Computed values

[r2SCAN+U+rVV10] Cl6 Cs1 Mn1 Sb1 [P312]: in-plane (ab) hole effective mass = 44 m0, hole effective mass along c = 22 m0